First-principles data

Q: What does rev-vdW-DF2 give for the dissociation of adsorbed HCOOH into adsorbed HCOO and H on CO-precovered Ir(111) (3.9 CO per nm²) (1.03 nm² cell) (remark: this method missed its lab check on clean surfaces' barriers; any barrier to entering the layer is left out)?
A: The E_TS − E(gas-phase reactant) is -0.20 eV.

Task: estimate the optB88-vdW//rev-vdW-DF2 result for the dissociation of adsorbed H2O into adsorbed OH and H on Ru(10-15) with 1.8 preadsorbed ethylbenzene molecules per nm² (1.69 nm² cell, PhEt: ethylbenzene) (remark: the same calculation in rev-vdW-DF2 missed its lab check on clean surfaces' barriers; any barrier to entering the layer is left out).
Answer: E_TS − E(gas-phase reactant) 0.05 eV

Task: estimate the r2SCAN+rVV10//rev-vdW-DF2 result for the reaction Rh(C2H4)2(acac)* → Rh(CH3C(O)CHC(CH2)O)(C2H4)2* + H* on Rh(211) precovered with 5.6 Al per nm² (1.78 nm² cell, acac: acetylacetonate) (remark: the same calculation in rev-vdW-DF2 missed its lab check on clean surfaces' barriers; the slab's lower magnetic state isn't used).
Answer: E_TS − E(gas-phase reactant) -2.95 eV

Task: estimate the r2SCAN+rVV10//rev-vdW-DF2 result for the reaction Al(CH3)3* → Al(CH3)2* + CH3* on Al/Ni-terminated NiAl(110) precovered with 1.2 dmap per nm² (1.64 nm² cell, dmap: 1-dimethylamino-2-propoxide) (remark: the same calculation in rev-vdW-DF2 missed its lab check on clean surfaces' barriers; counts from the reactant's rearranged layer; the top may be too high, as its layer is in a higher form than the reactant's; the search may have missed a lower arrangement of the layer).
Answer: E_TS − E(gas-phase reactant) -0.91 eV

Q: What does rev-vdW-DF2 give for the reaction Mo((CH3)3CN)2Cl2* → Mo(CH3C(CH2)(CH3)N)((CH3)3CN)Cl2* + H* on Mo(110) precovered with 5.7 CH3 per nm² (1.75 nm² cell) (remark: this method missed its lab check on clean surfaces' barriers)?
A: The E_TS − E(gas-phase reactant) is -1.58 eV and the change in transition-state energy from the clean surface, with both energies relative to the gas is 3.25 eV.

Task: estimate the optB88-vdW//rev-vdW-DF2 result for the reaction Ni(tmeda)Cl2* → Ni(CH3N(CH2)CH2CH2N(CH3)CH3)Cl2* + H* on Ni/Si-terminated NiSi(111) precovered with 3.9 I per nm² (1.54 nm² cell, tmeda: tetramethylethylenediamine) (remark: the same calculation in rev-vdW-DF2 missed its lab check on clean surfaces' barriers; the barrier may be too high, as the path starts above the reactants' lowest state; the barrier may be too low, as DFT didn't follow the whole path; any barrier to entering the layer is left out).
Answer: E_TS − E(gas-phase reactant) 0.16 eV

Task: estimate the RPBE//rev-vdW-DF2 result for the elementary step SiHBr3* → SiHBr2* + Br* on the Si-terminated ZrSi2(021) surface, axes c < a < b (remark: the saddle is mainly another motion than the bond's breaking).
Answer: E_TS − E(gas-phase reactant) 0.64 eV